When 6H-CdI2 (P3m1) is calculated with r²SCAN+rVV10, the vibrational free energy (50 K) is 12 meV/atom, the vibrational free energy (100 K) is 2 meV/atom, the vibrational free energy (200 K) is -34 meV/atom, the vibrational free energy (298 K) is -83 meV/atom, the vibrational free energy (600 K) is -276 meV/atom and the vibrational free energy (1000 K) is -592 meV/atom.

We ran r²SCAN+rVV10 on Cs$_{2}$MnSnTe$_{4}$ (Fddd) and found that its vibrational free energy (50 K) is 14 meV/atom, its vibrational free energy (100 K) is 3 meV/atom, its vibrational free energy (200 K) is -33 meV/atom, its vibrational free energy (298 K) is -81 meV/atom, its vibrational free energy (600 K) is -273 meV/atom and its vibrational free energy (1000 K) is -587 meV/atom.